Computed values

[HSE06] cubic Y2O3 in Ia-3, cubic, N_O-V_Y complex, ground-state configuration in each charge state (remark: not checked against measurements): change in charged-state formation energy at EF = VBM, q = +2, hydrostatic ΔV/V = -1.5% = 43 meV, change in charged-state formation energy at EF = VBM, q = +2, hydrostatic ΔV/V = +1.5% = -67 meV, change in defect formation energy at -2% biaxial strain in the (001) plane, most favorable orientation, charge state +2, Fermi level at the VBM = 22 meV, change in defect formation energy at +2% biaxial strain in the (001) plane, most favorable orientation, charge state +2, Fermi level at the VBM = -71 meV, change in defect formation energy at -1% strain under uniaxial stress along [110] for charge state +2, most favorable orientation, Fermi level at the VBM = -24 meV, change in defect formation energy at +1% strain under uniaxial stress along [110] for charge state +2, most favorable orientation, Fermi level at the VBM = -36 meV
[r2SCAN+rVV10] isolated slab with 8 metal-atom layers built from bulk ferroelectric Pca21 ZrO2 in the (101) orientation, polar axis ∥ c, double-sided HF adsorption at 3 per 37 Å² per face (remark: not checked against measurements; it may have no barrier to the lower form; only metastable): average cation–OH bond length for 3-fold coordinated OH on the positive polar surface = 2.32 Å, average QTAIM charge of OH with 3 cation neighbors at the surface with positive polarization charge = -0.69 e, average cation–H2O bond length for 1-fold coordinated H2O on the positive polar surface = 2.29 Å, mean atoms-in-molecules (AIM) charge of H2O linked to 1 cation on the positively poled face = 0.04 e
[harmonic transition-state theory on rev-vdW-DF2] Al(C2H5)(CH3)* dissociation to Al(CH3)* + C2H5* on Al3Ta(110)-Al (remark: this method missed its lab check on barriers): log10 of the forward rate coefficient in s⁻¹ at 200 °C = 11.2, log10 of the forward rate coefficient in s⁻¹ at 300 °C = 11.7, log10 of the forward rate coefficient in s⁻¹ at 400 °C = 11.9, log₁₀(k_−1/s⁻¹), reverse step, per site with θ = 1 for each reacting adsorbate, T = 300 °C = 13.1
[PBE0-D3(BJ)] gas-phase reaction MgCp(NH2) → MgCp + NH2: reactant Mg-N distance to the leaving group = 1.889 Å, overall Wiberg-Mayer bond order between the leaving ligand and the rest of the complex = 0.47, compliance-based force constant of the bond that breaks = 269 N/m, net Bader charge on the leaving group in the reactant = -0.85 e, electronic dissociation energy to unrelaxed fragments = 343 kJ/mol
[ωB97M-V//ωB97X-D3(BJ)] gas-phase dissociative ionization e⁻ + i-C3F7OCH3 → (CF3)2CFOCH2 + H⁺ + 2 e⁻, parent molecule: heptafluoroisopropyl methyl ether: reaction threshold energy from thermochemistry at 0 K = 17.69 eV
[r2SCAN+rVV10 with HSE06 band edges] zinc blende InP, Ca_In center (remark: this method missed its lab check): highest stable charge q = 0.00 e, lower limit of the stable charge states = -1 e
[HSE06] Hf1 O4 Zr1 in Pc, monoclinic, Ti_Hf center, polar orthorhombic phase, Hf and Zr in alternate (001) planes, charge -1, spin 1/2, about C1 symmetry, nucleus: Hf with 7 O at 2.04 to 2.30 Å, 3.75 Å from the atom with the most spin (remark: hardly checked against measurements for such a metal; the isotropic part lacks core polarization): isotropic hyperfine coupling constant of ¹⁷⁷Hf = 1.20 MHz, dipolar ¹⁷⁷Hf hyperfine coupling constant T (A∥ = a_iso + 2T) = 0.15 MHz
[optB88-vdW//rev-vdW-DF2] loss of one H atom from adsorbed CH2NH to the Hf/N-terminated HfN(100) surface, leaving CH2N* and H* (remark: not checked against measurements; the program warned about an electronic state): ΔrE for separately adsorbed species = 0.28 eV
[HSE06+rVV10 on r2SCAN+rVV10 geometries] Rh adatom on freestanding 1H-MoS2 (monolayer, ε = 6% biaxial tension) with one S vacancy on each side, nearest to each other, as adsorbed, periodic sheet model with 79 atoms: HOMO energy relative to the vacuum level on the atom's side = -6.11 eV, absolute LUMO level on the vacuum scale, atom side = -5.36 eV
[harmonic transition-state theory on optB88-vdW//rev-vdW-DF2] surface reaction Al(C2H5)2Br* → Al(C2H5)2* + Br* on the Al-terminated γ-TiAl(110) surface (remark: the same calculation in rev-vdW-DF2 missed its lab check on barriers; a reactant or product has no intact minimum; further bonds break past the saddle): log10 of the forward rate coefficient in s⁻¹ at 200 °C = 11.3, log10 of the forward rate coefficient in s⁻¹ at 300 °C = 11.5, log10 of the forward rate coefficient in s⁻¹ at 400 °C = 11.7, reactive sticking coefficient at 300 °C (log10) = 0.0
[ωB97M-V//ωB97X-D3(BJ)] the gas-phase dissociation ZrF2(OH)⁺ → ZrF(OH)⁺ + F (remark: not checked against measurements): energy of dissociation at 0 K = 6.24 eV
[HSE06 on r2SCAN geometries] In-Ga-Zn oxide (amorphous, 2:1:3 metal atomic ratio), In atom (neighbours O at 2.04, 2.09, 2.10, 2.14 and 2.56 Å; nearest metal In at 3.30 Å; 5.32 Å from the defect) at an O vacancy (charge +1; the missing O was bonded to 2 In and 2 Zn; nearest metals In at 1.9 Å, Zn at 2.1 Å, In at 2.4 Å, Zn at 2.5 Å and Zn at 3.5 Å) (remark: a learned potential made the glass; this form is never the stable one in HSE06): s contribution to the local spin moment in the PAW sphere = 0.002 electrons, l = 1 projected spin population in the atom's PAW augmentation sphere = 0.002 electrons, d-projected spin population within the atomic PAW sphere = 0.002 electrons
[ωB97M-V//ωB97X-D3(BJ)] the gas-phase dissociative ionization e⁻ + TaOCl2 → TaCl2⁺ + O + 2 e⁻ (remark: not checked against measurements): reaction threshold energy from thermochemistry at 0 K = 15.76 eV
[transition-state theory on HSE06-D3(BJ)//r2SCAN+rVV10] α-quartz SiO2(0001) surface with 9.7 geminal OH groups per nm², etch step (*O)2SiCl2 + HF(g) → (*O)SiCl2F + *OH (HF breaking the Si-O back bond), supercell cross-section 1.44 nm² (remark: r2SCAN+rVV10 missed its lab check on barriers): log10 reaction rate (s⁻¹ per free site, from gas, 1 Torr, 25 °C) = -18.1, log10 reaction rate (s⁻¹ per free site, from gas, 1 Torr, 250 °C) = -9.4, log10 reaction rate (s⁻¹ per free site, from gas, 1 Torr, 600 °C) = -4.6, common logarithm of the rate coefficient in s⁻¹ for crossing the barrier from the adsorbed state at 25 °C = -14.7, common logarithm of the rate coefficient in s⁻¹ for crossing the barrier from the adsorbed state at 250 °C = -3.1, common logarithm of the rate coefficient in s⁻¹ for crossing the barrier from the adsorbed state at 600 °C = 3.1
[r2SCAN + Kubo-Greenwood on PBEsol geometries] W in Im-3m, cubic, C atoms randomly occupying interstitial sites, concentration of 3.0 per 100 host sites, no thermal vibrations, isotropic average (remark: not checked against measurements; spin-orbit coupling, which is left out, would probably raise it): residual electrical resistivity = 21.2 uOhm cm, ratio of residual resistivity ρ0 to defect content = 7.1 μΩ cm per % of sites
[optB88-vdW//rev-vdW-DF2] the reaction CHCHO* → HCO* + CH* on Rh(211) (remark: the same calculation in rev-vdW-DF2 missed its lab check): intrinsic activation energy of the surface step, from the adsorbed reactant = 0.95 eV
[r²SCAN] interstitial H in amorphous Ga-Zn-O with an Ga/Zn atomic ratio of 1/5, +1 charge, hydroxyl H on an O linked to Zn at 2.02, 2.06, 2.06 Å, next O at 2.21 Å from H (remark: a learned potential made the glass; this method's wavenumbers just missed their lab check): harmonic O-H stretching frequency = 3567 cm⁻¹, O-H bond length = 0.975 Å, Bader charge on H = 0.58 e
[transition-state theory with Eckart tunneling on PW6B95-D3(BJ)//ωB97X-D3(BJ)] formation of WH(OH)Cl4 from WOCl4 and H2 via gas-phase addition (remark: not checked against measurements; may be far slower at low pressure): log10 k at 100 °C (high-pressure limit, k in cm³ molecule⁻¹ s⁻¹) = -38.5, log10 k at 200 °C (high-pressure limit, k in cm³ molecule⁻¹ s⁻¹) = -33.2, log10 k at 300 °C (high-pressure limit, k in cm³ molecule⁻¹ s⁻¹) = -29.5, log10 k at 400 °C (high-pressure limit, k in cm³ molecule⁻¹ s⁻¹) = -26.9
[PBEsol] zinc blende BP, Cr_B center, charge q = 0, 2S = 3 (remark: rough, as its electronic state depends on the k-points): d(Cr–P) for the 4 closest P atoms = 2.19 Å
[r2SCAN-D4//ωB97X-D3(BJ)] gas-phase dissociative electron attachment e⁻ + HfCl3(OtBu) → HfCl3 + OtBu⁻ (remark: not checked against measurements): reaction threshold energy from thermochemistry at 0 K = 3.65 eV
[r²SCAN] amorphous InGaZnO4 of low density (5.24 g/cm³), O atom (bonded to 2 Ga; 2.90 Å from the defect) at an O vacancy (charge 0; the missing O was bonded to 1 In, 1 Ga and 1 Zn; nearest metals Ga at 1.5 Å, Zn at 1.7 Å, In at 2.3 Å, Zn at 3.0 Å and Zn at 3.2 Å) (remark: such values missed their lab check; a learned potential made the glass; the structure isn't a minimum in HSE06): ¹⁷O quadrupolar coupling constant C_Q = 4.64 MHz, quadrupolar asymmetry parameter ηQ = 0.65
[r²SCAN] initially bare monoclinic HfO2(-111), then modified (O replaced by 2 Cl: 0.8 per nm²), recoil ejection of Cl from the surface, Cl recoil perpendicular to and away from the surface, site 0.20 Å below the outermost atom, 2 Cl–Hf surface bonds, cell area 1.31 nm², 0 K (remark: not checked against measurements): energy to remove a neutral Cl atom to infinity without relaxation = 5.69 eV
[ωB97M-V/SMD//B3LYP-D4] the aqueous oxidation of the Ge-Ge bond of Ge(GeH3)(SiH3)(OH)-GeH3 (a cluster model of SiGe) by peracetic acid, 3 further explicit waters, etchant at 1 mol/L, one-step oxidation (remark: this method missed its lab check; B3LYP-D4 and ωB97M-V disagree, so the saddle may be misplaced; probably too high, as this functional overestimates saddles with a long O-O bond; ωB97M-V's barriers for Ge and SiGe are far above those from measured etch rates): Δ‡G at 25 °C (greatest increase from the reactants or any preceding local minimum) = 131.6 kJ/mol, decadic logarithm of the Eyring–Polanyi rate per bond in s⁻¹ at 25 °C with etchant at 1 mol dm⁻³ = -10.3, log k2 (Eyring, per bond, k2 in M⁻¹ s⁻¹, 25 °C, infinite dilution) = -10.3
[ωB97M-V//PBE0-D3(BJ)] gas-phase reaction Cu(dmap)2 → Cu(dmap) + dmap, dmap: 1-dimethylamino-2-propoxide (remark: not checked against measurements): ΔH_rxn at 298 K = 357.7 kJ/mol
[r²SCAN] Ga1 N1 in P63mc, hexagonal, wurtzite-type, equal biaxial tensile strain parallel to (10-10), out-of-plane lattice parameter optimized: min. phonon freq. (8% biaxial strain, small-supercell q-points, excl. Γ acoustic modes, imaginary if < 0) = 3.05 THz, min. phonon freq. (12% biaxial strain, small-supercell q-points, excl. Γ acoustic modes, imaginary if < 0) = 2.92 THz
[HSE06 on r2SCAN geometries] In-Ga-Zn oxide (amorphous, 5:1:6 metal atomic ratio), In atom (neighbours O at 2.05, 2.08, 2.12, 2.25 and 2.47 Å; nearest metal Zn at 2.94 Å; 6.4 Å from the defect) at an O vacancy holding one H (charge 0; as H on metal; the missing O was bonded to 3 In and 1 Zn; nearest metals Zn at 1.9 Å, In at 2.5 Å, Zn at 2.6 Å, In at 2.6 Å and In at 2.8 Å) (remark: not checked against measurements; a learned potential made the glass; the structure isn't a minimum in HSE06; it may ionize in a larger cell; this method's Ga and In couplings were 30 to 70% too small in two measured radicals; the isotropic part lacks core polarization; this form is never the stable one in HSE06): A_iso(¹¹⁵In) = 128 MHz, ¹¹⁵In hyperfine coupling tensor principal component (smallest in magnitude) = 126 MHz, ¹¹⁵In hyperfine interaction along the principal axis of second-strongest coupling = 127 MHz, largest-magnitude eigenvalue of the In-115 hyperfine matrix = 130 MHz
[RPBE ΔSCF on r2SCAN+rVV10 geometries] clean Mo(110) surface, surface Mo atom (bonded to 10 Mo, and to 2 C of the adsorbate; 0.1 Å above the adsorbate-free surface's top heavy atom; one of 2 alike) beside intact adsorbed Pt(MeCp)Me3, adsorbed at an areal density of 0.89/nm² (remark: its lab check passed, but had no case like this; partly dissociated, with a bond stretched by over 18%): binding energy Eb of the molybdenum 3d5/2 level with respect to the Fermi energy after calibration to one experimental line = 227.75 eV, Mo 3d5/2 BE shift from the substrate signal = -0.14 eV
[PBEsol] adsorbed tin cluster of 3 atoms on the clean Ti-terminated TiN(111) surface, lowest-energy geometry found, no chemical reaction with the support (remark: the same calculation in r2SCAN+rVV10 missed its lab check; a much lower form may have been missed; the slab's magnetism may be an artefact): Eb/n relative to isolated adatoms (positive = attractive) = 0.21 eV
[r²SCAN] a-Ga-Zn-O (cation ratio Ga:Zn = 5:1), O atom (bonded to 2 Ga and 1 Zn at 1.82 to 2.05 Å) (the higher in coupling of 2 such), defect-free, melt-quenched sample 2 (remark: such values missed their lab check; a learned potential made the glass): ¹⁷O quadrupolar coupling constant C_Q = 6.06 MHz, quadrupolar asymmetry parameter ηQ = 0.67
[PBEsol] cell of 16 MgO formula units in the NaCl structure with 4 Be substituting for Mg, one quasi-random cell, (001) film at +2% biaxial strain, space group P1, pseudocubic axes a ≤ b, single domain at 0 K and fixed strain (remark: the same calculation in r2SCAN+rVV10 missed its lab check; r2SCAN+rVV10 misses the rise in permittivity seen in real (Be,Mg)O films): lowest principal static k-value = 8.95, intermediate principal component of the diagonalized static dielectric tensor = 10.9, max. principal static k-value = 12.5
[binary-encounter-Bethe (BEB) theory on Hartree-Fock orbitals with an ωB97M-V threshold] gaseous CHF2CF2, name: 1,1,2,2-tetrafluoroethyl radical (remark: not checked against measurements): total ionization cross section at an incident electron energy of 12 eV = 0.0750 Å², total ionization cross section at an incident electron energy of 15 eV = 0.194 Å², total ionization cross section at an incident electron energy of 20 eV = 0.624 Å², total ionization cross section at an incident electron energy of 30 eV = 2.55 Å², total ionization cross section at an incident electron energy of 50 eV = 5.08 Å², total ionization cross section at an incident electron energy of 70 eV = 6.26 Å²
[PBE0-D3(BJ)/SMD//B3LYP-D4 with no outer waters] conversion of singlet distorted octahedral [NbO(NH3)(OH)3(H2O)] to singlet trigonal bipyramidal [NbO(NH3)(OH)3] in aqueous solution, H₂O(l) used to balance the equation (remark: not checked against measurements): ΔG° at 25 °C = -4.8 kJ/mol